Q: What does GGA-PBEsol give for Pd substituting for Cu (site 6 of 6) in Cu11Sb3 in Pm (1 in 22)?
A: The N(E) within ~0.4 eV of E_F is 0.269 states/eV per atom.

Task: estimate the GGA-PBEsol result for a (10-11) slab of MgSnP (approximately 8 Å thick, indexed in the ordered unit cell, with Ge on the outermost Sn sites).
Answer: workfunction 4.18 eV

Q: What does PBEsol+DMFT give for a vanadium dopant on a hafnium site (site 1 of 2) in Hf3SnS8 in P2/m (1 out of 6)?
A: The max. long-lived d moment (PM state) is 1.150 μ_B and the maximum short-time (τ = 0) d-shell moment is 1.923 μ_B.

Q: What does HSE06 hybrid DFT give for Ba2HfSe4 in P21/m?
A: The volume per atom is 33.8 A^3/atom.

Q: What does r2SCAN+SOC give for a zirconium dopant on a barium site (Zr_Ba) (9-fold site) in Ba2CaAu in P4mm (1 out of 16)?
A: The N(E) within ~0.4 eV of E_F is 0.976 states/eV per atom.

Task: estimate the HSE06 hybrid DFT result for Sr2Ga3 in Fdd2.
Answer: N(E) within ~0.4 eV of E_F 0.420 states/eV per atom

Q: What does GGA-PBEsol give for the neutral iron vacancy (V_Fe) (next to 10 Fe and 4 Pd) in MnFe5Pd2 in Pmmm (periodic cell with 32 atoms)?
A: The mean outward relaxation of the nearest neighbours around the defect is -0.027 angstrom and the maximum host-atom displacement is 0.135 angstrom.

Task: estimate the r2SCAN meta-GGA result for Y2PtAl in P4/mmm.
Answer: N(E) within ~0.2 eV of E_F 0.376 states/eV per atom and average band velocity magnitude at E_F 5.410 10⁵ m/s

Task: estimate the HISS result for Zr4AlFe15Au4 in R3m (remark: doubtful: the cells may be in different spin or electronic states, so their differences needn't come from the stated change).
Answer: N(E) within ~0.4 eV of E_F 0.300 states/eV per atom, near-E_F spin polarization -5.34 % and largest local spin magnetic moment μ_spin 3.115 μ_B

Task: estimate the GGA-PBEsol result for Cu2SnP2 in P-3m1.
Answer: formation energy from the elements -0.04 eV/atom

Q: What does HSE06 hybrid DFT give for a (10-10) slab of VIrGa (approximately 12 Å thick, indexed in the ordered unit cell, with Si on the outermost Ga sites)?
A: The theoretical energy gap is 0.00 eV.

Task: estimate the BEEF-vdW result for a neutral antimony-on-gallium antisite (Sb_Ga) (site 3 of 3) in Ga6AsSb5 in C2 (36-atom simulation cell, with respect to the elemental phases) (remark: doubtful: it includes the strain energy of another functional's geometry).
Answer: energy of formation 1.94 eV

Task: estimate the GGA-PBEsol result for the (110) surface of Ni3Sn2Sb in Cmcm (5.9 Å film).
Answer: workfunction 4.49 eV

Q: What does r2SCAN meta-GGA give for a Fe4CoPt3(100) slab in I4/mmm (7.5 Å thin film)?
A: The surface energy per unit area is 2.26 J m⁻².

Task: estimate the HSE06 hybrid DFT result for a two-dimensional structure of Sn2InSbSe5 in Cmc21 (1 ML).
Answer: EA 3.68 eV

Q: What does HSE06 hybrid DFT give for a K3H2F(100) slab in Immm (9.7 Å thin film)?
A: The theoretical smallest direct gap is 3.789 eV.

Task: estimate the DFT-LDA result for BaAgCuSeS in C2/m.
Answer: formation energy from the elements -0.94 eV/atom

Task: estimate the GGA-PBEsol result for a zirconium dopant on a tantalum site (Zr_Ta) (14-fold site) in Ta4Mo3 in I4/mmm (1 out of 20).
Answer: energy of substitution 0.63 eV

Task: estimate the SevenNet-l3i5 (machine-learned potential) result for Pt3ZnSb2 in Cmcm.
Answer: Hill-averaged shear modulus G_H 26.95 GPa, isotropic Young's modulus in the Voigt–Reuss–Hill (VRH) scheme 74.55 GPa, Poisson's ratio (Voigt–Reuss–Hill average) 0.383, aggregate compressional wave velocity V_P 3.400 km/s, polycrystalline transverse sound velocity 1.480 km/s and θ_D from the mean sound velocity 183.0 K

Task: estimate the MACE-MPA-0 (machine-learned potential) result for Ti6CoCu5 in C2/m (remark: doubtful: it relaxed to a cell whose proportions differ from the given one's by over 8%).
Answer: volume per atom 14.2 A^3/atom

Q: What does r2SCAN meta-GGA give for a SrAuBi(11-20) slab in P63mc (7.2 Å thin film) (remark: doubtful: it includes the strain energy of another functional's geometry)?
A: The surface energy per unit area is 0.65 J m⁻².

Task: estimate the GGA-PBEsol result for the (001) surface of Li3Ba2TaN4 in C2/c (4.8 Å film).
Answer: ionization energy 2.50 eV

Q: What does r2SCAN+D3(BJ) give for Re substituting for W in wolframite-type MgWO4 in P2/c (1 in 4) (remark: doubtful: differences from other cells or methods may come from unequal k-meshes, smearings or other settings)?
A: The largest local spin magnetic moment μ_spin is 0.460 μ_B.

Task: estimate the r2SCAN meta-GGA result for a BaAl2Ti2O8(10-11) slab in P-3 (4.1 Å thin film).
Answer: EA 2.00 eV